formula & case & theory & remark & result \\
\hline
reaction Mo(N(CH3)2)2(NH2)* → Mo(N(CH3)2)2(NH)* + H* on Mo/N-terminated β-Mo2N(001) & - & harmonic transition-state theory on r2SCAN+rVV10//rev-vdW-DF2 & the same calculation in rev-vdW-DF2 missed its lab check on barriers & 200 °C forward rate constant, log10(k/s⁻¹) 1.7; 300 °C forward rate constant, log10(k/s⁻¹) 3.6; 400 °C forward rate constant, log10(k/s⁻¹) 4.9; log10 of the backward rate constant in site⁻¹ s⁻¹ at 300 °C and unit coverages 0.4 \\
the reaction Ru(dmbd)(CO)3* + O* → Ru(CO)3* + CH3C(CH2)C(CH2)(CH3)O* on Ru(0001) & dmbd: 2,3-dimethylbutadiene & harmonic transition-state theory on RPBE//rev-vdW-DF2 & a ligand is bound by another atom than usual; only an estimate, as no saddle converged & base-10 logarithm of the per-site forward rate constant in s⁻¹ at 200 °C and unit coverages -12.4; base-10 logarithm of the per-site forward rate constant in s⁻¹ at 300 °C and unit coverages -7.7; base-10 logarithm of the per-site forward rate constant in s⁻¹ at 400 °C and unit coverages -4.4 \\
CH$_{3}$C(CH$_{2}$)N* + O* → CH$_{3}$C(CH)N* + OH* on Ni(111) & - & harmonic transition-state theory on r2SCAN+rVV10//rev-vdW-DF2 & the same calculation in rev-vdW-DF2 missed its lab check on barriers & base-10 logarithm of the per-site forward rate constant in s⁻¹ at 200 °C and unit coverages 3.9; base-10 logarithm of the per-site forward rate constant in s⁻¹ at 300 °C and unit coverages 5.5; base-10 logarithm of the per-site forward rate constant in s⁻¹ at 400 °C and unit coverages 6.7; log10 of the backward rate constant in site⁻¹ s⁻¹ at 300 °C and unit coverages 4.5 \\
formation of SiH$_{2}$* and an adsorbed bromine atom from SiH$_{2}$Br* on silicon-terminated C49-type TiSi$_{2}$(021) (Miller indices for a < c < b) & - & harmonic transition-state theory on rev-vdW-DF2 & this method missed its lab check on barriers & 200 °C forward rate constant, log10(k/s⁻¹) 6.7; 300 °C forward rate constant, log10(k/s⁻¹) 7.8; 400 °C forward rate constant, log10(k/s⁻¹) 8.5; log10 of the backward rate constant in site⁻¹ s⁻¹ at 300 °C and unit coverages 4.2 \\
the reaction MoF2* → MoF* + F* on Si-terminated Mo3Si(110) & - & harmonic transition-state theory on RPBE//rev-vdW-DF2 & - & 200 °C forward rate constant, log10(k/s⁻¹) 11.5; 300 °C forward rate constant, log10(k/s⁻¹) 11.6; 400 °C forward rate constant, log10(k/s⁻¹) 11.8; log10 of the backward rate constant in site⁻¹ s⁻¹ at 300 °C and unit coverages 6.9 \\
decomposition of chemisorbed or physisorbed CH$_{3}$NCH to surface-bound CH$_{2}$NCH and H on Al/Ir-terminated IrAl(110) & - & harmonic transition-state theory on rev-vdW-DF2 & this method missed its lab check on barriers & 200 °C forward rate constant, log10(k/s⁻¹) 2.3; 300 °C forward rate constant, log10(k/s⁻¹) 4.0; 400 °C forward rate constant, log10(k/s⁻¹) 5.2; log10 of the backward rate constant in site⁻¹ s⁻¹ at 300 °C and unit coverages 6.0 \\
CH$_{3}$CCHC(CH)O(a) → CH$_{3}$CCHC(C)O(a) + H(a) on the Mo(321) facet & - & harmonic transition-state theory on RPBE//rev-vdW-DF2 & - & 200 °C forward rate constant, log10(k/s⁻¹) 10.4; 300 °C forward rate constant, log10(k/s⁻¹) 10.9; 400 °C forward rate constant, log10(k/s⁻¹) 11.2; log10 of the backward rate constant in site⁻¹ s⁻¹ at 300 °C and unit coverages 2.9 \\
decomposition of chemisorbed or physisorbed CH$_{2}$C(N)NH$_{2}$ to surface-bound CH$_{2}$C(N)NH and H on Ni/Si-terminated NiSi(111) & - & harmonic transition-state theory on optB88-vdW//rev-vdW-DF2 & the same calculation in rev-vdW-DF2 missed its lab check on barriers; the surface itself rearranges & 200 °C forward rate constant, log10(k/s⁻¹) 1.7; 300 °C forward rate constant, log10(k/s⁻¹) 3.5; 400 °C forward rate constant, log10(k/s⁻¹) 4.8; log10 of the backward rate constant in site⁻¹ s⁻¹ at 300 °C and unit coverages -0.2 \\
the reaction H2* → 2 H* on Pt(111) & - & harmonic transition-state theory on rev-vdW-DF2 & this method missed its lab check on barriers; the path may rise further; probably too high; it probably has a faster way to split; only an estimate, as no saddle converged & 200 °C forward rate constant, log10(k/s⁻¹) 11.7; 300 °C forward rate constant, log10(k/s⁻¹) 11.8; 400 °C forward rate constant, log10(k/s⁻¹) 11.8; log10 of the backward rate constant in site⁻¹ s⁻¹ at 300 °C and unit coverages 6.7; log10 of the reactive uptake coefficient per gas-surface collision at T = 300 °C -0.2 \\
reaction H2* → 2 H* on Al/Sc-terminated Al3Sc(111) precovered with 13.8 N per nm² & periodic surface cell of 1.16 square nanometres & harmonic transition-state theory on r2SCAN+rVV10//rev-vdW-DF2 & the same calculation in rev-vdW-DF2 missed its lab check on clean surfaces' barriers; the surface itself rearranges; the layer rearranges into a lower form than its reference; counts from the reactant's rearranged layer; the layer is metastable & 200 °C forward rate constant, log10(k/s⁻¹) 4.3; 300 °C forward rate constant, log10(k/s⁻¹) 5.3; 400 °C forward rate constant, log10(k/s⁻¹) 6.0; log10 of the backward rate constant in site⁻¹ s⁻¹ at 300 °C and unit coverages -8.5 \\
*Al(CH$_{3}$)Cl → *AlCl + *CH$_{3}$ on the Al-terminated (100) facet of RuAl & - & harmonic transition-state theory on optB88-vdW//rev-vdW-DF2 & the same calculation in rev-vdW-DF2 missed its lab check on barriers & 200 °C forward rate constant, log10(k/s⁻¹) 6.3; 300 °C forward rate constant, log10(k/s⁻¹) 7.4; 400 °C forward rate constant, log10(k/s⁻¹) 8.2; log10 of the backward rate constant in site⁻¹ s⁻¹ at 300 °C and unit coverages 9.5 \\
decomposition of the HCl adsorbate to Cl and H adatoms on silicon-terminated tetragonal WSi$_{2}$(112) & - & harmonic transition-state theory on optB88-vdW//rev-vdW-DF2 & the same calculation in rev-vdW-DF2 missed its lab check on barriers & 200 °C forward rate constant, log10(k/s⁻¹) 9.8; 300 °C forward rate constant, log10(k/s⁻¹) 10.1; 400 °C forward rate constant, log10(k/s⁻¹) 10.4; log10 of the backward rate constant in site⁻¹ s⁻¹ at 300 °C and unit coverages -5.0; log10 of the reactive uptake coefficient per gas-surface collision at T = 300 °C -1.5 \\
adsorbed-state dissociation Ti(N(CH$_{3}$)$_{2}$)* → Ti* + N(CH$_{3}$)$_{2}$* on TiN(100) terminated by both N and Ti & - & harmonic transition-state theory on optB88-vdW//rev-vdW-DF2 & the same calculation in rev-vdW-DF2 missed its lab check on barriers; an earlier saddle may be higher & 200 °C forward rate constant, log10(k/s⁻¹) -0.8; 300 °C forward rate constant, log10(k/s⁻¹) 1.6; 400 °C forward rate constant, log10(k/s⁻¹) 3.2; log10 of the backward rate constant in site⁻¹ s⁻¹ at 300 °C and unit coverages 11.3 \\
Al(CH$_{3}$)$_{2}$I* → Al(CH$_{3}$)$_{2}$* + I* on the Al-terminated Al$_{3}$Ta(110) surface & - & harmonic transition-state theory on optB88-vdW//rev-vdW-DF2 & the same calculation in rev-vdW-DF2 missed its lab check on barriers & 200 °C forward rate constant, log10(k/s⁻¹) 9.2; 300 °C forward rate constant, log10(k/s⁻¹) 9.7; 400 °C forward rate constant, log10(k/s⁻¹) 10.1; log10 of the backward rate constant in site⁻¹ s⁻¹ at 300 °C and unit coverages 11.0; log10 of the reactive uptake coefficient per gas-surface collision at T = 300 °C 0.0 \\
reaction Ir(Me-amd)(CO)* → Ir(Me-amd)* + CO* on Ir(111) & Me-amd: N,N'-dimethylacetamidinate & harmonic transition-state theory on rev-vdW-DF2 & this method missed its lab check on barriers & 200 °C forward rate constant, log10(k/s⁻¹) 8.9; 300 °C forward rate constant, log10(k/s⁻¹) 9.9; 400 °C forward rate constant, log10(k/s⁻¹) 10.7; log10 of the backward rate constant in site⁻¹ s⁻¹ at 300 °C and unit coverages 7.9 \\
reaction Rh(acac)2* → Rh(acac)* + acac* on Si-terminated MnP-type RhSi(011) (axes b < a < c) & acac: acetylacetonate & harmonic transition-state theory on r2SCAN+rVV10//rev-vdW-DF2 & the same calculation in rev-vdW-DF2 missed its lab check on barriers & 200 °C forward rate constant, log10(k/s⁻¹) 6.3; 300 °C forward rate constant, log10(k/s⁻¹) 7.4; 400 °C forward rate constant, log10(k/s⁻¹) 8.2; log10 of the backward rate constant in site⁻¹ s⁻¹ at 300 °C and unit coverages 3.0 \\
CH$_{3}$C* dissociation into CH$_{3}$* and C* on the Al/Rh-terminated RhAl(110) surface & - & harmonic transition-state theory on r2SCAN+rVV10//rev-vdW-DF2 & the same calculation in rev-vdW-DF2 missed its lab check on barriers & 200 °C forward rate constant, log10(k/s⁻¹) -8.5; 300 °C forward rate constant, log10(k/s⁻¹) -4.8; 400 °C forward rate constant, log10(k/s⁻¹) -2.3; log10 of the backward rate constant in site⁻¹ s⁻¹ at 300 °C and unit coverages 4.9 \\
CH$_{2}$C(a) → CHC(a) + H(a) on the W(110) facet & - & harmonic transition-state theory on optB88-vdW//rev-vdW-DF2 & the same calculation in rev-vdW-DF2 missed its lab check on barriers & 200 °C forward rate constant, log10(k/s⁻¹) 10.7; 300 °C forward rate constant, log10(k/s⁻¹) 11.0; 400 °C forward rate constant, log10(k/s⁻¹) 11.2; log10 of the backward rate constant in site⁻¹ s⁻¹ at 300 °C and unit coverages 1.3 \\
the reaction CH3C(C)CH* → CH2C(C)CH* + H* on N-terminated ε-TaN(10-11) & - & harmonic transition-state theory on RPBE//rev-vdW-DF2 & - & 200 °C forward rate constant, log10(k/s⁻¹) -2.2; 300 °C forward rate constant, log10(k/s⁻¹) 0.3; 400 °C forward rate constant, log10(k/s⁻¹) 2.0; log10 of the backward rate constant in site⁻¹ s⁻¹ at 300 °C and unit coverages 2.6 \\
the reaction Ti(CH3CH(CH3)O)* → Ti* + CH3CH(CH3)O* on Al-terminated Al3Ti(110) & - & harmonic transition-state theory on r2SCAN+rVV10//rev-vdW-DF2 & the same calculation in rev-vdW-DF2 missed its lab check on barriers; the program warned about an electronic state & 200 °C forward rate constant, log10(k/s⁻¹) 1.2; 300 °C forward rate constant, log10(k/s⁻¹) 3.1; 400 °C forward rate constant, log10(k/s⁻¹) 4.5; log10 of the backward rate constant in site⁻¹ s⁻¹ at 300 °C and unit coverages 9.7 \\
SiICH$_{3}$(ads) → CH$_{3}$(ads) + SiI(ads) on hexagonal MoSi$_{2}$(10-11) (Si termination) & - & harmonic transition-state theory on optB88-vdW//rev-vdW-DF2 & the same calculation in rev-vdW-DF2 missed its lab check on barriers & 200 °C forward rate constant, log10(k/s⁻¹) -1.1; 300 °C forward rate constant, log10(k/s⁻¹) 1.3; 400 °C forward rate constant, log10(k/s⁻¹) 3.0; log10 of the backward rate constant in site⁻¹ s⁻¹ at 300 °C and unit coverages 0.8 \\
the reaction CH2CH* → CH2* + CH* on Si-terminated TiSi(210) (axes b < c < a) & - & harmonic transition-state theory on rev-vdW-DF2 & this method missed its lab check on barriers & 200 °C forward rate constant, log10(k/s⁻¹) -2.0; 300 °C forward rate constant, log10(k/s⁻¹) 0.7; 400 °C forward rate constant, log10(k/s⁻¹) 2.5; log10 of the backward rate constant in site⁻¹ s⁻¹ at 300 °C and unit coverages 1.0 \\
cyclo[C(CH$_{2}$CH$_{3}$)(O)CHCHCHCH]_ads → cyclo[C(CH$_{2}$CH$_{3}$)(O)CHCCHCH]_ads + H_ads at the rhodium (211) surface & - & harmonic transition-state theory on optB88-vdW//rev-vdW-DF2 & the same calculation in rev-vdW-DF2 missed its lab check on barriers & 200 °C forward rate constant, log10(k/s⁻¹) 4.6; 300 °C forward rate constant, log10(k/s⁻¹) 6.1; 400 °C forward rate constant, log10(k/s⁻¹) 7.2; log10 of the backward rate constant in site⁻¹ s⁻¹ at 300 °C and unit coverages 7.3 \\
elementary step CH$_{3}$CHCH$_{3}$* → CH$_{3}$CCH$_{3}$* + H* on the Al-terminated (110) surface of γ-TiAl & - & harmonic transition-state theory on optB88-vdW//rev-vdW-DF2 & the same calculation in rev-vdW-DF2 missed its lab check on barriers & 200 °C forward rate constant, log10(k/s⁻¹) 2.3; 300 °C forward rate constant, log10(k/s⁻¹) 4.2; 400 °C forward rate constant, log10(k/s⁻¹) 5.5; log10 of the backward rate constant in site⁻¹ s⁻¹ at 300 °C and unit coverages 4.9 \\
SiBr$_{2}$I* → SiBr$_{2}$* + I* on the Si-terminated NbSi$_{2}$(10-12) surface & - & harmonic transition-state theory on r2SCAN+rVV10//rev-vdW-DF2 & the same calculation in rev-vdW-DF2 missed its lab check on barriers & 200 °C forward rate constant, log10(k/s⁻¹) 11.8; 300 °C forward rate constant, log10(k/s⁻¹) 11.9; 400 °C forward rate constant, log10(k/s⁻¹) 12.0; log10 of the backward rate constant in site⁻¹ s⁻¹ at 300 °C and unit coverages 7.1 \\
the reaction CF2C(O)CHC(CF2)O* → CF2C(O)CHC(CF)O* + F* on Cu(111) & - & harmonic transition-state theory on rev-vdW-DF2 & this method missed its lab check on barriers & 200 °C forward rate constant, log10(k/s⁻¹) 3.4; 300 °C forward rate constant, log10(k/s⁻¹) 5.2; 400 °C forward rate constant, log10(k/s⁻¹) 6.4; log10 of the backward rate constant in site⁻¹ s⁻¹ at 300 °C and unit coverages 7.0 \\
Langmuir–Hinshelwood reaction Pt(CH$_{3}$)$_{2}$(CO)$_{2}$* + H* → Pt(CH$_{3}$)(CO)$_{2}$* + CH$_{4}$* on the Si termination of PtSi(011) (axis convention b < a < c) & - & harmonic transition-state theory on optB88-vdW//rev-vdW-DF2 & the same calculation in rev-vdW-DF2 missed its lab check on barriers & base-10 logarithm of the per-site forward rate constant in s⁻¹ at 200 °C and unit coverages 0.7; base-10 logarithm of the per-site forward rate constant in s⁻¹ at 300 °C and unit coverages 2.9; base-10 logarithm of the per-site forward rate constant in s⁻¹ at 400 °C and unit coverages 4.5; log10 of the backward rate constant in site⁻¹ s⁻¹ at 300 °C and unit coverages -2.5 \\
CoO* dissociation to Co* and O* on the Co(0001) surface & - & harmonic transition-state theory on optB88-vdW//rev-vdW-DF2 & the same calculation in rev-vdW-DF2 missed its lab check on barriers; the saddle has no imaginary mode on a rigid slab & 200 °C forward rate constant, log10(k/s⁻¹) 11.8; 300 °C forward rate constant, log10(k/s⁻¹) 11.9; 400 °C forward rate constant, log10(k/s⁻¹) 12.0; log10 of the backward rate constant in site⁻¹ s⁻¹ at 300 °C and unit coverages 9.9 \\
reaction CoCp(CO)2* + H* → Co(CO)2* + CpH* on Si-terminated CoSi2(111) & - & harmonic transition-state theory on optB88-vdW//rev-vdW-DF2 & the same calculation in rev-vdW-DF2 missed its lab check on barriers; DFT didn't follow the whole path & base-10 logarithm of the per-site forward rate constant in s⁻¹ at 200 °C and unit coverages -0.4; base-10 logarithm of the per-site forward rate constant in s⁻¹ at 300 °C and unit coverages 1.9; base-10 logarithm of the per-site forward rate constant in s⁻¹ at 400 °C and unit coverages 3.6; log10 of the backward rate constant in site⁻¹ s⁻¹ at 300 °C and unit coverages -4.3 \\